DFT results

- tetragonal Nb4CrN5 (niobium chromium nitride) (I4/m, No. 87), (110) surface, d_slab = 9.7 Å: DFT-PBEsol net magnetic moment μ 0.17 μ_B/atom
- monoclinic BaPtAs2O8 (C2/m, No. 12), neutral argon in an interstitial position, relative to the pure elements, supercell of 36 atoms: DFT-PBEsol ΔEf 1.83 eV
- tetragonal Ta3B2 (tantalum boride) (P4/mbm, No. 127): r²SCAN+rVV10 density of states N(E) averaged over approximately EF ± 0.4 eV 0.265 states/eV per atom
- cubic Mn2CoAl intermetallic (F-43m, No. 216): r²SCAN+rVV10 largest local spin magnetic moment μ_spin 3.665 μ_B
- rhombohedral La2MnNiO6 (R-3, No. 148): DFT-r2SCAN largest local spin magnetic moment μ_spin 2.771 μ_B [measured: La2MnNiO6 (double perovskite): ordered moment = 3 μB (ceramic, for Mn, neutron diffraction)]
- tetragonal Sr2AgGa3Ge4 (strontium silver gallium germanide) (P-4m2, No. 115), neutral silver-on-gallium antisite defect (5-fold site), periodic cell with 30 atoms: HSE03 density of states N(E) averaged over approximately EF ± 0.4 eV 0.282 states/eV per atom
- tetragonal Zr8CN7 (P4/mmm, No. 123), neutral nitrogen vacancy (site 2 of 4), relative to the pure elements, supercell of 32 atoms: DFT-r2SCAN ΔEf 3.75 eV
- rhombohedral FeNi6 intermetallic (R-3, No. 148), (10-11) surface, d_slab = 12.3 Å: r²SCAN+rVV10 (remark: doubtful: it includes the strain energy of another functional's geometry) surface energy σ 2.96 J/m^2
- Ir4PtAl5 (P4/mmm), (110) surface, 8.3 Å film: r²SCAN+SOC workfunction 5.08 eV
- β-WB, silver substituting for tungsten, 1 out of 14: DFT-PBEsol density of states N(E) averaged over approximately EF ± 0.4 eV 0.363 states/eV per atom
- rhombohedral Ti3Mo3Al2 intermetallic (R32, No. 155), (10-10) surface, d_slab = 8.1 Å: HISS calculated bandgap energy 0.00 eV
- tetragonal CaCo4Sn6 intermetallic (I-42m, No. 121), (001) surface, d_slab = 9.3 Å: DFT-HSE06 workfunction 4.51 eV
- tetragonal PbCdZn2Se4 (lead cadmium zinc selenide) (I-4, No. 82), indium substituting for lead, 1 out of 4: r²SCAN+rVV10 calculated widest DOS gap near the Fermi level EF 0.370 eV, calculated highest occupied to lowest unoccupied eigenvalue gap 0.000 eV
- rhombohedral Sc6IrO12 (scandium iridium oxide) (R-3, No. 148): DFT-HSE06 second-order elastic constant C44 99.17 GPa, largest local spin magnetic moment μ_spin 1.464 μ_B, νH 0.308, vL (polycrystal) 7.465 km/s, polycrystalline transverse sound velocity 3.928 km/s, elastic-constant Debye temperature TD 583.4 K
- monoclinic Ga2AlP3 (gallium aluminum phosphide) (Cm, No. 8), neutral phosphorus vacancy (site 3 of 6), periodic cell with 36 atoms: DFT-r2SCAN mean radial shift ⟨Δr⟩ of the defect's first neighbours (negative if inward) -0.150 angstrom, max. displacement of host atoms 0.363 angstrom
- rhombohedral Au2CuSn intermetallic (R3m, No. 160): PET-MAD-S 1.6 (machine-learned potential) heat of formation 0.02 eV atom⁻¹
- Cs2RbGaF6 (Fm-3m), (110) surface, 9.7 Å film: r²SCAN+rVV10+SOC ionization energy 7.34 eV
- trigonal Ga2Al2NP3 (P3m1, No. 156): SevenNet-l3i5+D3(BJ) (machine-learned potential) lowest zone-centre optic mode frequency (negative when imaginary) 63.64 cm-1
- monoclinic LiYbW2O8 (lithium ytterbium tungsten oxide) (P2/c, No. 13), bromine substituting for oxygen (site 1 of 4), 1 out of 32: DFT-r2SCAN density of states N(E) averaged over approximately EF ± 0.4 eV 0.335 states/eV per atom
- monoclinic CoCrS2Br2 (P21/m, No. 11), sheet, 2-layer: rev-vdW-DF2 electron affinity 5.80 eV
- triclinic CsSnGaF6 (cesium tin gallium fluoride) (P1, No. 1), neutral fluorine vacancy (site 2 of 6), periodic cell with 27 atoms: DFT-PBEsol calculated widest DOS gap near the Fermi level EF 2.047 eV, calculated highest occupied to lowest unoccupied eigenvalue gap 0.863 eV
- rhombohedral Sn3PtS8 (tin platinum sulfide) (R-3m, No. 166), sheet, 2-layer: TM ionization energy 6.51 eV
- keatite (SiO2), zinc substituting for silicon (site 1 of 2), 1 out of 12: DD-PBE0 calculated highest occupied to lowest unoccupied eigenvalue gap 4.659 eV, net spin magnetization integrated over the cell 2 μ_B, largest local spin magnetic moment μ_spin 0.447 μ_B
- tetragonal Rb2NiCl5 (rubidium nickel chloride) (I4mm, No. 107), (100) surface, d_slab = 10.5 Å: HISS largest local spin magnetic moment μ_spin 1.073 μ_B